Computed values

[ωB97M(2) with measured sublimation enthalpies] reaction Mo((CH3)3CN)2(N(CH3)2)2(g) + 16/3 O3(g) → Mo(s) + 12 CO(g) + 15 H2(g) + 4 NO(g) (remark: the same calculation in ωB97M-V missed its lab check): reaction enthalpy at 298 K = -17.77 eV
[ωB97M-V with measured sublimation enthalpies] reaction 1/2 [IrCl3]2(g) + 1/2 SiH3CH3(g) → Ir(s) + 1/2 SiCl3CH3(g) + 3/2 HCl(g) (remark: this method missed its lab check): reaction enthalpy at 298 K = -3.84 eV
[ωB97M-V with measured sublimation enthalpies and rev-vdW-DF2's formation energy of the solid] the reaction Ni(acac)2(g) + Si2H6(g) → NiSi2(s) + 3 C2H2(g) + 4 CO(g) + 7 H2(g), acac: acetylacetonate (remark: this method missed its lab check): reaction enthalpy at 298 K = 8.96 eV
[CCSD(T) with measured sublimation enthalpies] reaction 1/2 [RhCl3]2(g) + 3/2 HCOOH(g) → Rh(s) + 3/2 CO2(g) + 3 HCl(g): reaction enthalpy at 298 K = -2.70 eV
[ωB97M(2) with measured sublimation enthalpies and rev-vdW-DF2's formation energy of the solid] reaction 5 TaF5(g) + 37/4 SiCl4(g) + 37/2 H2(g) → Ta5Si3(s) + 25/4 SiF4(g) + 37 HCl(g) (remark: the same calculation in ωB97M-V missed its lab check): reaction enthalpy at 298 K = 16.51 eV
[ωB97M-V with measured sublimation enthalpies] reaction Ru(MeCp)2(g) + 5 H2(g) → Ru(s) + 6 C2H4(g) (remark: this method missed its lab check): reaction enthalpy at 298 K = 1.31 eV
[CCSD(T) with measured sublimation enthalpies and rev-vdW-DF2's formation energy of the solid] the reaction Ti(CH3)Cl3(g) + 5/2 [AlCl3]2(g) + 15/2 H2(g) → Al3Ti(s) + Al(CH3)Cl2(g) + AlCl(g) + 15 HCl(g): reaction enthalpy at 298 K = 18.69 eV
[ωB97M-V with measured sublimation enthalpies and rev-vdW-DF2's formation energy of the solid] reaction Ti(N(CH3)2)3Cp(g) + Si2Cl6(g) + 4 H2(g) → TiSi2(s) + 3 CH3NCH2(g) + 5/2 C2H4(g) + 6 HCl(g) (remark: this method missed its lab check): reaction enthalpy at 298 K = 7.44 eV